{"compound": "rhombohedral BaCuGeNi", "space_group": "R3m", "method": "DFT (r2SCAN)", "unscreened plasma energy of the conduction electrons [eV]": 3.94, "smallest eigenvalue of the unscreened plasma frequency tensor [eV]": 1.34, "lowest-energy plasmon [eV]": 11.05, "localized surface plasmon resonance quality factor −ε1/ε2 at 633 nm": 0.22, "opaque-surface solar absorptance α_sol [%]": 47, "visible light transmittance of a 10 nm film [%]": 41}
{"compound": "orthorhombic AsSr2Zn", "space_group": "Amm2", "method": "r2SCAN+rVV10", "unscreened plasma energy of the conduction electrons [eV]": 2.34, "smallest eigenvalue of the unscreened plasma frequency tensor [eV]": 0.98, "lowest-energy plasmon [eV]": 11.82, "opaque-surface solar absorptance α_sol [%]": 62, "visible light transmittance of a 10 nm film [%]": 33, "width of the hyperbolic region [eV]": 0.89}
{"compound": "monoclinic C3Mo2Ti2", "space_group": "C2/m", "method": "DFT (r2SCAN)", "unscreened plasma energy of the conduction electrons [eV]": 4.18, "smallest eigenvalue of the unscreened plasma frequency tensor [eV]": 3.94, "lowest-energy plasmon [eV]": 23.42, "opaque-surface solar absorptance α_sol [%]": 43, "visible light transmittance of a 10 nm film [%]": 23, "width of the hyperbolic region [eV]": 0.00}
{"compound": "Ca2BiO4", "space_group": "Pbam", "method": "DFT (r2SCAN)", "unscreened plasma energy of the conduction electrons [eV]": 1.88, "smallest eigenvalue of the unscreened plasma frequency tensor [eV]": 1.41, "lowest-energy plasmon [eV]": 1.10, "onset of interband transitions [eV]": 2.45, "width of the transparency window above the plasmon [eV]": 1.35, "opaque-surface solar absorptance α_sol [%]": 82}
{"compound": "hexagonal InPd6Sb2", "space_group": "P-62m", "method": "DFT (r2SCAN)", "unscreened plasma energy of the conduction electrons [eV]": 3.62, "smallest eigenvalue of the unscreened plasma frequency tensor [eV]": 3.44, "lowest-energy plasmon [eV]": 16.44, "localized surface plasmon resonance quality factor −ε1/ε2 at 633 nm": 0.43, "opaque-surface solar absorptance α_sol [%]": 38, "visible light transmittance of a 10 nm film [%]": 27}
{"compound": "orthorhombic HfMo6Ta", "space_group": "Amm2", "method": "DFT (r2SCAN)", "unscreened plasma energy of the conduction electrons [eV]": 6.76, "smallest eigenvalue of the unscreened plasma frequency tensor [eV]": 6.44, "lowest-energy plasmon [eV]": 11.06, "localized surface plasmon resonance quality factor −ε1/ε2 at 633 nm": 0.09, "opaque-surface solar absorptance α_sol [%]": 33, "visible light transmittance of a 10 nm film [%]": 16}
{"compound": "tetragonal GaPd2Pt", "space_group": "P4/mbm", "method": "DFT (r2SCAN)", "unscreened plasma energy of the conduction electrons [eV]": 4.42, "localized surface plasmon resonance quality factor −ε1/ε2 at 633 nm": 0.12, "opaque-surface solar absorptance α_sol [%]": 38, "visible light transmittance of a 10 nm film [%]": 18, "width of the hyperbolic region [eV]": 0.00, "mean interband ε″ (800–2500 nm)": 38}
{"compound": "La2MgIn", "space_group": "Fm-3m", "method": "DFT (r2SCAN)", "unscreened plasma energy of the conduction electrons [eV]": 2.28, "lowest-energy plasmon [eV]": 11.05, "localized surface plasmon resonance quality factor −ε1/ε2 at 633 nm": 0.09, "opaque-surface solar absorptance α_sol [%]": 41, "visible light transmittance of a 10 nm film [%]": 21, "mean interband ε″ (800–2500 nm)": 37}
{"compound": "hexagonal PtSmSn", "space_group": "P-62m", "method": "DFT (r2SCAN)", "unscreened plasma energy of the conduction electrons [eV]": 2.68, "smallest eigenvalue of the unscreened plasma frequency tensor [eV]": 2.12, "lowest-energy plasmon [eV]": 13.97, "opaque-surface solar absorptance α_sol [%]": 48, "visible light transmittance of a 10 nm film [%]": 23, "width of the hyperbolic region [eV]": 0.00}
{"compound": "tetragonal IrOSbY", "space_group": "P4/nmm", "method": "DFT (r2SCAN)", "unscreened plasma energy of the conduction electrons [eV]": 3.27, "smallest eigenvalue of the unscreened plasma frequency tensor [eV]": 0.97, "lowest-energy plasmon [eV]": 14.96, "onset of interband transitions [eV]": 0.71, "opaque-surface solar absorptance α_sol [%]": 60, "visible light transmittance of a 10 nm film [%]": 33}
{"compound": "Sr2RhPdGa4", "space_group": "Amm2", "method": "DFT (r2SCAN)", "unscreened plasma energy of the conduction electrons [eV]": 4.32, "smallest eigenvalue of the unscreened plasma frequency tensor [eV]": 3.38, "lowest-energy plasmon [eV]": 12.68, "localized surface plasmon resonance quality factor −ε1/ε2 at 633 nm": 0.76, "opaque-surface solar absorptance α_sol [%]": 38, "visible light transmittance of a 10 nm film [%]": 44}
{"compound": "trigonal Ag2Mg7", "space_group": "P-3m1", "method": "DFT (r2SCAN)", "unscreened plasma energy of the conduction electrons [eV]": 6.43, "smallest eigenvalue of the unscreened plasma frequency tensor [eV]": 5.70, "lowest-energy plasmon [eV]": 10.05, "localized surface plasmon resonance quality factor −ε1/ε2 at 633 nm": 1.7, "opaque-surface solar absorptance α_sol [%]": 17, "visible light transmittance of a 10 nm film [%]": 19}